compound  system  theory  remark  nbb,broken per simulation cell
fluorinated rutile TiO2 (110) surface in reconstructed form, terminal and bridging F present, with 2.6 O per nm² replaced by 2 F each  surface unit cell of 1.15 nm²  r2SCAN+rVV10  a rebuilt layer, which a real surface needn't reach; sensitive to the slab's thickness  13